PET-MAD, on structures that it relaxed and DFT didn't predicts that the (0001) surface of Li2Sm2Zn15 (space group R-3m) (remark: on the SmZn3 side of (0001), next to Sm and Zn) has a MLIP activation barrier Ea for N2 dissociation from the gas phase at MLIP-optimized geometries of 0.79 eV, a MLIP activation barrier Ea for dissociation of adsorbed N2 at MLIP-optimized geometries of 1.24 eV, an ETS for N2 dissociation (relaxed and evaluated with an ML potential) of 0.789 eV and a MLIP energy of adjacent coadsorbed N2 fragments (MLIP-relaxed structures) of -0.37 eV.
PET-MAD, on structures that it relaxed and DFT didn't predicts that the (10-10) surface of Zr2InN (zirconium indium nitride) (space group P6_3/mmc) (remark: on (10−10), next to In and Zr) has a MLIP activation barrier Ea for N2 dissociation from the gas phase at MLIP-optimized geometries of 0.11 eV, a MLIP activation barrier Ea for dissociation of adsorbed N2 at MLIP-optimized geometries of 0.98 eV, an ETS for N2 dissociation (relaxed and evaluated with an ML potential) of 0.108 eV and a MLIP energy of adjacent coadsorbed N2 fragments (MLIP-relaxed structures) of -1.62 eV.
PET-MAD, on structures that it relaxed and DFT didn't predicts that the (201) surface of Cr3B2 (chromium boride) (space group P4/mbm) (remark: on (201), next to B and Cr) has a MLIP activation barrier Ea for N2 dissociation from the gas phase at MLIP-optimized geometries of 0.25 eV, a MLIP activation barrier Ea for dissociation of adsorbed N2 at MLIP-optimized geometries of 0.90 eV, an ETS for N2 dissociation (relaxed and evaluated with an ML potential) of 0.248 eV and a MLIP energy of adjacent coadsorbed N2 fragments (MLIP-relaxed structures) of -1.74 eV.